{"compound": "indium zinc oxide (amorphous, 1 In per 3 Zn)", "system": "Zn atom (bonded to 4 O; 2.67 Å from the defect) at interstitial H (charge -1; as a hydroxyl; nearest metals Zn at 2.5 Å, Zn at 2.6 Å, Zn at 2.7 Å, Zn at 2.7 Å and In at 2.9 Å)", "method": "DFT-r2SCAN", "remark": "not checked against measurements; a learned potential made the glass; it may ionize in a larger cell; metals trap two of the electrons, and in HSE06 such forms are almost never as stable as charge +1; includes a lasting rearrangement of the glass; without the cell's charged background, about 0.2 eV higher per unit of positive charge; with the core hole its sign may differ", "initial-state Zn 1s binding-energy shift (relative to its element's mean in the defect-free film) [eV]": -0.36, "initial-state Zn 1s binding-energy shift (relative to the same atom without the defect) [eV]": 0.11}
{"compound": "amorphous 2:3:1 indium-gallium-zinc oxide", "system": "Zn atom (bonded to 4 O; 3.18 Å from the defect) at interstitial H (charge -1; as H on metal; nearest metals In at 2.0 Å, In at 2.0 Å, Ga at 2.6 Å, Zn at 3.2 Å and In at 3.3 Å)", "method": "DFT-r2SCAN", "remark": "not checked against measurements; a learned potential made the glass; usually not the lowest form at this charge; without the cell's charged background, about 0.2 eV higher per unit of positive charge; with the core hole its sign may differ", "initial-state Zn 1s binding-energy shift (relative to its element's mean in the defect-free film) [eV]": 0.20, "initial-state Zn 1s binding-energy shift (relative to the same atom without the defect) [eV]": 0.07}
{"compound": "low-density amorphous InGaZnO4 (5.24 g/cm³)", "system": "Zn atom (bonded to 5 O; to 4 O without the defect; 3.97 Å from the defect) at an O vacancy with one H 3.1 Å away (charge -1; as H on metal; the missing O was bonded to 1 In, 2 Ga and 1 Zn; the metals nearest to the vacant site are Zn at 1.6 Å, In at 2.0 Å, Ga at 2.3 Å, In at 3.2 Å and Ga at 3.4 Å)", "method": "DFT-r2SCAN", "remark": "not checked against measurements; a learned potential made the glass; it may ionize in a larger cell; metals trap two of the electrons, and in HSE06 such forms are almost never as stable as charge +1; without the cell's charged background, about 0.2 eV higher per unit of positive charge; with the core hole its sign may differ", "initial-state Zn 1s binding-energy shift (relative to its element's mean in the defect-free film) [eV]": -0.35, "initial-state Zn 1s binding-energy shift (relative to the same atom without the defect) [eV]": -0.28}
{"compound": "indium zinc oxide (amorphous, 1 In per 5 Zn)", "system": "Zn atom (bonded to 3 O and 1 H; to 4 O without the defect; 1.81 Å from the defect) at an O vacancy holding one H (charge -1; as H on metal; the missing O was bonded to 2 In and 2 Zn; nearest metals Zn at 1.8 Å, Zn at 2.0 Å, In at 2.3 Å, In at 2.7 Å and Zn at 3.4 Å)", "method": "DFT-r2SCAN", "remark": "not checked against measurements; a learned potential made the glass; it may ionize in a larger cell; metals trap two of the electrons, and in HSE06 such forms are almost never as stable as charge +1; without the cell's charged background, about 0.2 eV higher per unit of positive charge; with the core hole its sign may differ", "initial-state Zn 1s binding-energy shift (relative to its element's mean in the defect-free film) [eV]": 0.43, "initial-state Zn 1s binding-energy shift (relative to the same atom without the defect) [eV]": 0.59}
{"compound": "gallium zinc oxide (amorphous, 1 Ga per 2 Zn)", "system": "Zn atom (bonded to 4 O; 3.29 Å from the defect) at an O vacancy holding one H (charge +1; as H on metal; the missing O was bonded to 2 Ga and 1 Zn; nearest metals Zn at 1.9 Å, Ga at 2.0 Å, Ga at 2.4 Å, Zn at 3.2 Å and Ga at 3.3 Å)", "method": "DFT-r2SCAN", "remark": "not checked against measurements; a learned potential made the glass; without the cell's charged background, about 0.2 eV higher per unit of positive charge; with the core hole its sign may differ", "initial-state Zn 1s binding-energy shift (relative to its element's mean in the defect-free film) [eV]": -0.05, "initial-state Zn 1s binding-energy shift (relative to the same atom without the defect) [eV]": 0.07}
{"compound": "amorphous Ga-Zn oxide (Ga:Zn = 1:5)", "system": "Zn atom (bonded to 4 O; 3.09 Å from the defect) at an O vacancy (charge +2; the missing O was bonded to 4 Zn; nearest metals Zn at 1.6 Å, Zn at 1.9 Å, Zn at 2.2 Å, Zn at 2.5 Å and Zn at 3.1 Å)", "method": "DFT-r2SCAN", "remark": "not checked against measurements; a learned potential made the glass; includes a lasting rearrangement of the glass; without the cell's charged background, about 0.2 eV higher per unit of positive charge; with the core hole its sign may differ", "initial-state Zn 1s binding-energy shift (relative to its element's mean in the defect-free film) [eV]": 0.03, "initial-state Zn 1s binding-energy shift (relative to the same atom without the defect) [eV]": -0.39}
{"compound": "gallium zinc oxide (amorphous, 2 Ga per 1 Zn)", "system": "Zn atom (bonded to 5 O; 2.46 Å from the defect) at interstitial H (charge -1; as a hydroxyl; nearest metals Ga at 2.4 Å, Zn at 2.5 Å, Zn at 2.7 Å, Ga at 3.2 Å and Ga at 3.2 Å)", "method": "DFT-r2SCAN", "remark": "not checked against measurements; a learned potential made the glass; metals trap two of the electrons; without the cell's charged background, about 0.2 eV higher per unit of positive charge; with the core hole its sign may differ", "initial-state Zn 1s binding-energy shift (relative to its element's mean in the defect-free film) [eV]": 0.11, "initial-state Zn 1s binding-energy shift (relative to the same atom without the defect) [eV]": -0.31}
{"compound": "amorphous 1:3:6 indium-gallium-zinc oxide", "system": "Zn atom (bonded to 4 O; 3.13 Å from the defect) at an O vacancy holding one H (charge +1; as H on metal; the missing O was bonded to 2 Ga and 1 Zn; nearest metals Ga at 1.8 Å, Ga at 1.8 Å, Zn at 2.6 Å, Zn at 3.2 Å and Ga at 3.4 Å)", "method": "DFT-r2SCAN", "remark": "not checked against measurements; a learned potential made the glass; without the cell's charged background, about 0.2 eV higher per unit of positive charge; with the core hole its sign may differ", "initial-state Zn 1s binding-energy shift (relative to its element's mean in the defect-free film) [eV]": -0.29, "initial-state Zn 1s binding-energy shift (relative to the same atom without the defect) [eV]": -0.07}
{"compound": "amorphous 2:1:3 indium-gallium-zinc oxide", "system": "Zn atom (bonded to 4 O; 3.68 Å from the defect) at an O vacancy holding one H (charge +1; as H on metal; the missing O was bonded to 4 In; nearest metals In at 2.1 Å, In at 2.2 Å, In at 2.4 Å, In at 2.7 Å and Zn at 3.0 Å)", "method": "DFT-r2SCAN", "remark": "not checked against measurements; a learned potential made the glass; without the cell's charged background, about 0.2 eV higher per unit of positive charge; with the core hole its sign may differ", "initial-state Zn 1s binding-energy shift (relative to its element's mean in the defect-free film) [eV]": -0.19, "initial-state Zn 1s binding-energy shift (relative to the same atom without the defect) [eV]": 0.08}
{"compound": "indium zinc oxide (amorphous, 1 In per 2 Zn)", "system": "Zn atom (bonded to 4 O; 1.99 Å from the defect) at an O vacancy (charge +2; the missing O was bonded to 2 In and 2 Zn; nearest metals Zn at 1.9 Å, In at 1.9 Å, Zn at 2.0 Å, In at 2.5 Å and Zn at 3.0 Å)", "method": "DFT-r2SCAN", "remark": "not checked against measurements; a learned potential made the glass; without the cell's charged background, about 0.2 eV higher per unit of positive charge; with the core hole its sign may differ", "initial-state Zn 1s binding-energy shift (relative to its element's mean in the defect-free film) [eV]": 0.01, "initial-state Zn 1s binding-energy shift (relative to the same atom without the defect) [eV]": 0.12}